Computed values

| crystal | symmetry | case | functional | result | experimental value |
|---|---|---|---|---|---|
| monoclinic SbO$_{5}$As | P2$_{1}$/c | (110) facet | r²SCAN+rVV10 | electron affinity at the semilocal level 5.62 eV; semilocal ionisation potential IP = E$_{vac}$ − E$_{V}$ 8.04 eV | - |
| orthorhombic Sc$_{2}$Ca$_{9}$O$_{12}$ | Cmcm | - | HSE06 | computed band gap 5.03 eV | - |
| tetragonal SnPt$_{6}$U | P4/mmm | - | r2SCAN | magnetic moment 0.24 μB per atom | - |
| tetragonal Ta$_{2}$Se | P4/nmm | - | rev-vdW-DF2 | magnetic moment 0.00 μB per atom | - |
| Pb2ZnSeF4 | Imm2 | - | HSE06 | computed direct band gap 2.88 eV; computed electronic band gap E$_{g}$ with SOC included 2.76 eV | - |
| Sr2Pd5Pt2CuSi8 | C2 | - | r2SCAN | density 7.17 g/cm3; decomposition energy (negative if stable) 75 meV atom⁻¹; cohesive energy of the solid 4.86 eV/atom; density of states at the Fermi level 0.31 per eV per atom | - |
| millerite (nickel sulphide) | R3m | - | r2SCAN | ΔE$_{f}$ -0.45 eV/atom | formation enthalpy -82 kJ/mol (millerite, 298.15 K) |
| cubic AuCa$_{2}$Sb | Fm$\bar{3}$m | - | r2SCAN | average volume per atom 26.3 Å^3/atom | - |
| YOF | P21/c | - | PBEsol, at the ground state's structure | estimated depth of the Ce³⁺ 5d level below the conduction band edge 0.63 eV | - |
| In3GaSe3 | Pnnm | (011) surface | r2SCAN | E$_{surf}$ 0.31 J/m^2 | - |
| tetragonal Mg$_{2}$ScBTe | P4/mmm | (001) facet | r²SCAN+rVV10 | E$_{surf}$ 0.81 J/m^2 | - |
| cubic CdNi$_{4}$Pr | F$\bar{4}$3m | - | r2SCAN | bulk elastic modulus 133 GPa | - |
| Ba4Cu5Ag | R3m | - | r2SCAN | average volume per atom 30.1 Å^3/atom | - |
| Co2GeSe | Pmn21 | - | r²SCAN+rVV10 | density 8.24 g/cm3; decomposition energy (negative if stable) 124 meV atom⁻¹; cohesive energy of the solid 4.29 eV/atom; density of states at the Fermi level 0.35 per eV per atom | - |
| Ti7CuC6N2 | Fm-3m | - | r2SCAN | density 5.22 g/cm3; cohesive energy of the solid 6.60 eV/atom; density of states at the Fermi level 0.236 per eV per atom | - |
| rhombohedral Sc$_{2}$La$_{2}$Sr$_{2}$GeSiO$_{12}$ | R3 | - | r2SCAN | magnetic moment 0.00 μB per atom | - |